Computed values

rhombohedral B13C2, N incorporated on the B sublattice (N_B) (next to 5 B and 1 C), 1 in 52
functional: DFT (PBEsol)
density of states within about 0.4 eV of the Fermi energy: 0.166 states/eV per atom

tetragonal RuNi4 intermetallic [I4/m], (110) surface, 11.9 Å film
functional: HSE06 hybrid DFT
density of states within about 0.2 eV of the Fermi energy: 0.703 states/eV per atom

tetragonal FeRh4ZnIn2 intermetallic [P4/mmm], neutral In-site vacancy (V_In) (site 1 of 2), 32-atom cell, from the pure elements
functional: r2SCAN+rVV10
remark: doubtful: it includes the strain energy of another functional's geometry
energy of formation: 3.50 eV

orthorhombic lanthanum yttrium nickel germanide (LaYNi2Ge4) [Amm2], (110) surface, 7.4 Å film
functional: DFT (PBEsol)
work function Φ: 3.87 eV